Computed values

According to AM05, tetragonal Sr2CoPt3Si4 in P-4m2 has a density of states within about 0.2 eV of the Fermi level of 0.485 states/eV per atom, a spin polarisation near the Fermi level of 3.04 % and a largest spin moment on one atom of 0.715 μB.

At the rVV10 level, trigonal ordered Na0.5Li0.5TaS2 in P-3m1 shows an elastic Debye temperature of 378.3 K.

At the r²SCAN+rVV10 level, monoclinic Mg2MnIBr5 in Cm (magnetic moments reversed on every other (001) plane) shows a theoretical band gap of 3.15 eV.

At the HSE12 level, pyrite-type SiN2 (ε_[001] = -2.4%, uniaxial) shows a theoretical smallest direct gap of 7.843 eV.